compound  symmetry  case  functional  remark  total magnetic moment per atom [μB/atom]  experiment
ReRhCoSi  F-43m  -  HISS  -  1.25  -
VAlGaInAs4  #6  +1.6% uniaxial deformation along [100]  GGA-PBEsol  -  0.25  -
InCuNi  #216  cell parameters taken from NiAuIn  MS2  -  0.00  -
Ni2PtPd  #123  -  SCAN  -  0.66  -
CrInO2  #166  +0.5% equibiaxial strain in (11-20)  HSE  -  0.75  -
VLa2CaO6  #148  -  PBEsol+SOC  -  0.10  -
FeBaSeO6  #149  cell parameters taken from BaFeTeO6  PBEsol+SOC  doubtful  0.22  -
VHf3Co4  #229  -  PBEsol+SOC  -  0.63  -
CuCo3Ca2  #166  cell parameters taken from Ca2Co3Au  HSE  -  0.76  -
CrGeS2  #166  -  HSE  not the ground state  0.76  -
AgCo3Ru2  #123  -  r²SCAN  -  1.07  -
MnCoAl  P4/nmm  -  LDA  -  0.46  -
Ga2MnS2Se2  #1  -  M08-HX  -  0.71  -
AlCoMn2  #216  -0.5% uniaxial deformation along [001]  HSE  -  2.02  unstrained AlCoMn2 (inverse Heusler, F-43m): saturation moment per atom 0.5 μB
Co4HfGa3  Im-3m  -  HSE  -  0.56  -
stannite SnMnCu2Se4  -  -1% equibiaxial strain in (001)  N12  -  0.58  -
χ-Co3W  -  [0001] axis strained by -3%, remaining dimensions unchanged  LDA+SOC  -  0.04  -
Heusler NbCo2Al  Fm-3m  +1.6% biaxial strain in the (001) plane  BEEF-vdW  -  0.50  unstrained NbCo2Al (L2_1, Fm-3m): saturation moment per atom 0.338 μB
Ga4Mn  #229  under 4 GPa pressure  rSCAN  -  0.00  -
NiAlAs  F-43m  on the lattice of NiAlP  GGA-PBEsol  -  0.00  -
GaCuMn  #194  -  HSEsol  -  1.31  -
MgCdVO4  Cm  -  HSE  -  0.14  -
CrFeCoPb  F-43m  on the lattice of CrFeCoGe  LDA  -  0.76  -
FeMgF6  #148  -  AM05  -  0.25  -